1. Cs2 K2 Sb2 Zn1 in R-3m, rhombohedral: r2SCAN+rVV10 mean atomic volume 46 Å3/atom
2. Ga1 Pt2 Sc1 in P63/mmc, hexagonal: r²SCAN mean atomic volume 17 Å3/atom
3. P3 Te2 Zr4 in P-3m1, trigonal: r2SCAN+rVV10 mean atomic volume 22 Å3/atom
4. Ag3 Sb4 Y3 in I-43d, cubic: r²SCAN mean atomic volume 24 Å3/atom
5. Au1 B4 Nb3 in Pmmm, orthorhombic: r²SCAN mean atomic volume 11 Å3/atom
6. Ti3Se2S4 in C2/m: r²SCAN mean atomic volume 21 Å3/atom
7. Cs1 In1 Te4 Zn2 in Ama2, orthorhombic: r²SCAN mean atomic volume 37 Å3/atom
8. C1 Cl2 Hf1 Ti1 in P-3m1, trigonal: r2SCAN+rVV10 mean atomic volume 17 Å3/atom